Calculated properties

With rev-vdW-DF2, we obtain for H loss from adsorbed Si3H8 to give SiH3SiH2SiH2* and H* on the Ni/Si termination of NiSi(111) after preadsorption of 2.6 PF3/nm² (1.16 nm² surface supercell) a Si-H distance in the transition state (breaking bond) of 1.98 Å, a magnitude of the transition state's imaginary frequency (rigid slab) of 474 cm-1, a net Bader charge on the adsorbate in the transition state of -0.15 e and a zero-point correction to the forward barrier of -0.09 eV.